First-principles data

Calculations on a neutral B-on-As antisite (site 1 of 4) in Ga5BAs6 (Pmm2) (24-atom cell) with DFT (PBEsol) yield a maximum host-atom displacement of 0.372 Å.
Calculations on a neutral oxygen interstitial in HgIn (R-3m, no. 166) (cell size N_atoms = 32) with DFT (PBE) yield a maximum host-atom displacement of 0.833 Å.
With DFT (PBEsol), we obtain for a neutral hydrogen interstitial in Co2HfSi2 (I4/mmm, no. 139) (cell size N_atoms = 25) a maximum host-atom displacement of 0.074 Å.
Calculations on the neutral platinum self-interstitial in 1T-PtTe2 (cell size N_atoms = 27) with PBE+D3(BJ) yield a maximum host-atom displacement of 0.208 Å.
With DFT (PBE), we obtain for a neutral zirconium-on-titanium antisite defect in Pb3ZrTi2O9 (Cmm2, no. 35) (cell size N_atoms = 30) a maximum host-atom displacement of 0.139 Å.
Calculations on a neutral copper interstitial in InGa2N3 (Cm, no. 8) (cell size N_atoms = 24) with DFT (PBEsol) yield a maximum host-atom displacement of 0.113 Å.
With DFT-LDA, we obtain for the neutral niobium self-interstitial in NaLiNb2O6 (R3, no. 146) (cell size N_atoms = 40) a maximum host-atom displacement of 2.114 Å.
Calculations on a neutral silicon vacancy (site 3 of 3) in GeSi3C3Sn (R3m, no. 160) (cell size N_atoms = 32) with DFT (PBEsol) yield a maximum host-atom displacement of 0.403 Å.